DFT (r2SCAN) gives tilasite (CaMgAsO4F) (at 12 GPa) a static dielectric constant κ of 8.9.
DFT-PBEsol predicts that O6 Pt1 Sr1 Te1 (P312) (under biaxial strain of -4.5% in the (0001) plane, other dimensions fixed) has a static dielectric constant κ of 8.4.